{"compound": "Ca3Mn4Sc2O11", "space_group": "Cm", "system": "element: Mn", "method": "PBEsol+U+V (U and V by linear response)", "largest atomic magnetic moment from PBEsol+U+V [Bohr magnetons]": 4.17}